Simulation summary

Within harmonic transition-state theory on rev-vdW-DF2, the reaction CuI* → Cu* + I* on Al/Cu-terminated η2-CuAl(001) (axes b < c < a) (remark: this method missed its lab check on barriers; the saddle has no imaginary mode on a rigid slab) is found to have a log10 of the forward rate constant in s⁻¹ at 200 °C of 7.8, a log10 of the forward rate constant in s⁻¹ at 300 °C of 8.6, a log10 of the forward rate constant in s⁻¹ at 400 °C of 9.1, a log₁₀(k_−1/s⁻¹), reverse step, per site with θ = 1 for each reacting adsorbate, T = 300 °C of 11.1 and a log10 of the reactive sticking probability at 300 °C of 0.0.
the loss of one H atom from adsorbed N2H4 to the Ru(0001) surface, leaving NH2NH* and H*, at a CH3 precoverage of 5.9 per nm² (1.02 nm² cell) was studied in harmonic transition-state theory on optB88-vdW//rev-vdW-DF2 (remark: the same calculation in rev-vdW-DF2 missed its lab check on clean surfaces' barriers), where its log10 of the forward rate constant in s⁻¹ at 200 °C equals 6.7, its log10 of the forward rate constant in s⁻¹ at 300 °C equals 7.9, its log10 of the forward rate constant in s⁻¹ at 400 °C equals 8.7 and its log₁₀(k_−1/s⁻¹), reverse step, per site with θ = 1 for each reacting adsorbate, T = 300 °C equals 1.2.